Calculated properties

Task: estimate the HSE06 ΔSCF on r2SCAN+rVV10 geometries result for a C atom (in C3H9HfNO; bonded to 3 H and N) of the adsorbed product of the step (O)2Hf(NEtMe)2* + H2O → (O)2Hf(NEtMe)(OH)* + HNEtMe (earlier: Hf(NEtMe)4 binds at O-H and loses NEtMe as HNEtMe, then the grafted group loses NEtMe as HNEtMe to another O-H) on amorphous SiO2 bearing 4.1 OH groups per square nanometer (surface coverage 0.69 nm⁻²) (remark: its lab check passed, but had no case like this; one small patch, and a learned potential made the glass; the surface is metastable, as it has a lower form; the product may have lower forms).
Answer: C 1s core ionization energy (relative to the vacuum level of the surface with no adsorbate, calibrated using one experimental peak) 290.97 eV